DFT results

Within r²SCAN on r²SCAN+rVV10 geometries, a surface Ru atom (bonded to O and 9 Ru, and to Cl of the adsorbate; 1.1 Å below the adsorbate-free surface's top heavy atom; one of 2 alike) beside intact adsorbed NbCl5 on 0.25 ML O(hcp)/Ru(0001)-(2×2) (coverage 0.99 per nm²) is found to have a Bader charge of Ru (ground state) of 0.34 e and a Bader charge of Ru (with the core hole, counting its charge) of 0.01 e.